Calculated properties

La2YGaN (P4/mmm), neutral Y interstitial, 30-atom cell, from the pure elements; LDA (remark: doubtful: it includes the strain energy of another functional's geometry); E_f 2.79 eV
Au3Cd5 (C2/c), Sn substituting for Cd (6-fold site), 1 in 20; HSE06 (remark: doubtful); energy of substitution 0.75 eV
Y2CdGe2 (P4/mbm), Au_Cd defect, sublattice concentration 1/6; PBEsol; a 7.161 Å; c-axis length 4.182 Å; avg. dopant–NN distance (4 neighbors) 2.790 Å; volume change per atom -0.779 %
1T-PdTe2, Cl_Te defect, sublattice concentration 1/36; r²SCAN; avg. dopant–NN distance (3 neighbors) 2.718 Å; volume change per atom -0.125 %